DFT-r2SCAN run on Hf3NiSi3 [C2/m] finished: elongation of the equilibrium morphology = 1.05, equilibrium crystal shape (ECS) flatness = 1.11, percentage of total facet area from the dominant form in the equilibrium morphology = 14 %, mean surface energy of the equilibrium morphology = 2.084 J/m^2, 5 nm particle formation energy = -0.628 eV atom⁻¹, ECS sphericity = 0.95
DFT-r2SCAN run on Be4SeTe3 [I-42m], (102) facet finished: ΔE_ads of undissociated CH4 at the r²SCAN level = -0.07 eV
r2SCAN+rVV10 run on S2Sc2Te [Immm], (103) facet finished: surface energy = 0.63 J/m^2
DFT-HSE06 run on CdGa4As4S [R3m] finished: theoretical minimum direct band gap = 1.33 eV, theoretical E_g (with SOC) = 1.21 eV
DFT-r2SCAN run on Al3La [Pm-3m] finished: theoretical band gap = 0.00 eV
DFT-PBEsol run on Al3La2Pd4 [Cmce], (101) facet finished: WF = 3.83 eV
an estimate of Ce³⁺'s light (r2SCAN+U ΔSCF and a learned potential's force constants, scaled to measurement) run on AlO6Y3 [Cmc2_1] finished: predicted energy of the 5d–4f luminescence of Ce³⁺ = 2.66 eV
DFT-r2SCAN run on O6SbScZn2 [R3], (10-14) facet finished: surface energy = 1.42 J/m^2
r2SCAN+U run on MnO6SbSr2 [I4/m] finished: E_form = -2.53 eV atom⁻¹
rev-vdW-DF2 run on Sn15CH64 [P1] finished: E_form = 0.24 eV atom⁻¹
DFT-r2SCAN run on spinel CdIn2O4, (100) facet finished: surface energy = 1.17 J/m^2
HSE06 (on a learned potential's structures, which DFT didn't relax again where its forces were small, with any size correction from that potential's own relaxations, and in HSE06's lattice) run on Au4Bi2O5 [Pnna] finished: HSE06-calculated migration energy E_m of Cu_i along the easiest route = 1.012 eV
DFT-r2SCAN run on Cu5Ga3Sc2 [Cmc2_1] finished: V/N = 14.6 A^3/atom
DFT-r2SCAN run on Cu2ZnGeSe2S2 [Pmn21] finished: E_form of the lowest-energy stoichiometric antisite pair = 0.18 eV
DFT-HSE06 run on Ba3Bi2MgO9 [P6_3/mmc] finished: theoretical minimum direct band gap = 2.97 eV
DFT-r2SCAN run on CdGe2Sc2 [P4/mbm], (301) facet finished: surface energy = 1.19 J/m^2
DFT-r2SCAN run on Ga3VO7 [R3m] finished: V/N = 11.9 A^3/atom
DFT-HSE06 run on AgAsF6 [R-3] finished: theoretical band gap = 4.43 eV
DFT-r2SCAN run on Hf4N3 [R-3m], (0001) surface finished: WF = 4.55 eV
DFT-r2SCAN run on O12Pb4Ti3Zr [I4mm] finished: elongation of the equilibrium morphology = 1, percentage of total facet area from the dominant form in the equilibrium morphology = 37 %, mean surface energy of the equilibrium morphology = 0.803 J/m^2, 5 nm particle formation energy = -2.483 eV atom⁻¹
the study of adsorption in HSE06 (starting from r2SCAN's structures) run on In2Mg2S5 [P-3m1], (0001) facet finished: O adsorption energy (HSE06) = 2.90 eV, S adsorption energy (HSE06) = 2.12 eV, ΔΔE_ads(O − S) from HSE06 hybrid DFT = 0.77 eV
DFT-r2SCAN run on MnAl12 [Im-3] finished: total magnetic moment per atom = 0.00 μB per atom
DFT (LDA) run on AlB2-type Al2Th, (11-22) facet finished: surface energy = 1.58 J/m^2
DFT-r2SCAN run on Hf4NiSi [P4/mcc] finished: E_form = -0.52 eV atom⁻¹